Calculated properties

| Crystal | Symmetry | Method | DOS within ~0.2 eV of EF [states/eV per atom] |
|---|---|---|---|
| ordered Ga0.2Al0.8P0.8Sb0.2 | R3m, rhombohedral | DFT-PBEsol | 0.051 |